Simulation summary

NaIn2Sn in P4/mmm was studied in r2SCAN, from the Fermi surface, where its ⟨ω<sub>p</sub>⟩ equals 7.89 eV.
Sr<sub>2</sub>Ni<sub>5</sub>Si<sub>3</sub> in Ibam, no. 72 was studied in r2SCAN+rVV10, from the Fermi surface, where its ⟨ω<sub>p</sub>⟩ equals 3.17 eV.
KPdH<sub>2</sub> in P4/mmm, no. 123 was studied in r2SCAN+rVV10, from the Fermi surface, where its ⟨ω<sub>p</sub>⟩ equals 5.17 eV.
Within r2SCAN, from the Fermi surface, LuZnSn in P6<sub>3</sub>/mmc, no. 194 is found to have a ⟨ω<sub>p</sub>⟩ of 2.63 eV.